First-principles data

gas-phase proton-transfer reaction TaBr₂Cl₃ + HCl → TaBrCl₄ + HBr by transition-state theory with Eckart tunneling on ωB97M-V//ωB97X-D3(BJ) (remark: this method missed its lab check on rates) => base-10 logarithm of the high-pressure-limit probability of reaction per collision at 100 °C -7.0, base-10 logarithm of the high-pressure-limit probability of reaction per collision at 200 °C -6.4, base-10 logarithm of the high-pressure-limit probability of reaction per collision at 300 °C -6.0, base-10 logarithm of the high-pressure-limit probability of reaction per collision at 400 °C -5.7
O_i near the SiO₂/GaN interface, both polar faces of GaN, 5.1 Å into the GaN from interface 2, the N face, (000-1), of GaN against SiO2, bonded to 4 Ga at charge +2, bonded to 3 Ga at charge -2 by DFT-HSE06 (remark: one site in one model) => total spin moment in charge state -1 1 Bohr magnetons, minimum bond length at the O atom (O–Ga bond), charge state -1 1.791 Å, net atomic charge on the O atom from IAO population analysis, charge state -1 -0.71 e, largest Hirshfeld-projected spin on any one atom, an N atom, charge state -1 0.58 Bohr magnetons